First-principles data

compound	case	method	remark	quadrupole coupling C_Q of ⁷¹Ga [MHz]
amorphous multicomponent oxide with In, Ga and Zn cations in a mole ratio of 5:1:3	Ga atom (bonded to 4 O; 3.20 Å from the defect) at interstitial H (charge +1; as a hydroxyl; nearest metals Ga at 2.3 Å, In at 2.5 Å, Ga at 2.8 Å, In at 2.9 Å and Zn at 3.0 Å)	HSE06 on r2SCAN geometries	such values missed their lab check; a learned potential made the glass; includes a lasting rearrangement of the glass	21.7
amorphous In-Ga-Zn oxide (In:Ga:Zn = 2:3:1)	Ga atom (bonded to 6 O; to 4 O without the defect; 2.60 Å from the defect) at interstitial H (charge -1; as a hydroxyl; nearest metals Zn at 2.3 Å, Zn at 2.4 Å, In at 2.6 Å, Ga at 2.6 Å and Ga at 2.7 Å)	LAK on r2SCAN geometries	such values missed their lab check; a learned potential made the glass; metals trap two of the electrons, and in HSE06 such forms are almost never as stable as charge +1; includes a lasting rearrangement of the glass	-9.0
amorphous In-Ga oxide (In:Ga = 1:2)	Ga atom (bonded to 5 O; 3.27 Å from the defect) at interstitial H (charge +1; as a hydroxyl; nearest metals Ga at 2.5 Å, In at 2.9 Å, In at 2.9 Å, Ga at 3.0 Å and Ga at 3.2 Å)	LAK on r2SCAN geometries	such values missed their lab check; a learned potential made the glass; the structure isn't a minimum in HSE06	22.4
gallium zinc oxide (amorphous, 1 Ga per 2 Zn)	Ga atom (bonded to 4 O; 3.42 Å from the defect) at an O vacancy holding one H (charge +1; as H on metal; the missing O was bonded to 4 Zn; nearest metals Zn at 1.7 Å, Zn at 1.9 Å, Zn at 2.1 Å, Zn at 2.4 Å and Zn at 3.4 Å)	LAK on r2SCAN geometries	such values missed their lab check; a learned potential made the glass; the sign means little, as η is near 1	11.7